{"formula": "monoclinic Lu4Ag2LiCuS8", "sg": "Cm, No. 8", "xc": "DFT (PBEsol)", "direction-averaged hole mass mh (harmonic mean) [m₀]": 0.569, "ΔE_mix vs. Pm Lu2AgCuS4 and Pm Lu2AgLiS4 [meV per atom]": 4.146}
{"formula": "MoWS4", "case": "sheet", "xc": "HSE06+D3(BJ)-ATM", "calculated bandgap [eV]": 2.3}